DFT results

crystal; symmetry; theory; formation energy [eV/atom]
Th2RhSi3; Fmmm; r2SCAN meta-GGA; -1.00
CaSc2ON2; I4/mmm; r2SCAN meta-GGA; -2.43